We ran r2SCAN (VASP, relaxed, k points: 3) on wide sample 8 of the Si/amorphous Ti0.50Si0.50 junction with Si replaced by S at site 2 of the film (coordination shell of 5 Ti and 1 Si) and found that its segregation energy from the bulk is -3.17 eV, its shift of the electron barrier is 0.00578 eV and its volume added by the dopant is 2.45 Å³.

We ran PET-OMATPES (a learned potential) on Co Σ5(210) GB + P_i (site 1) + H_i (site 3) + H_Co (tight site) and found that its segregation energy per defect is -0.451 eV, its boundary energy is -0.0725 J/m² and its excess volume is 1.50 Å.

We ran r2SCAN (VASP, relaxed) on Ga for Ge in the film (site 13, with 8 Ti and 1 Si as neighbours) at a contact of amorphous Ti0.50(Si,Ge)0.50 on Si0.5Ge0.5, sample 3 and found that its segregation energy from the bulk is -0.118 eV, its shift of the electron barrier is 0.00168 eV and its volume added by the dopant is 0.391 Å³.

When a Σ27(115) grain boundary in Cu (structure 2) with S at interstitial site 3 is calculated with r2SCAN meta-GGA, the segregation energy per defect is -0.49 eV, the boundary energy is 0.34 J/m², the excess volume is 1.14 Å and the specific resistance is 0.6629 fΩ m².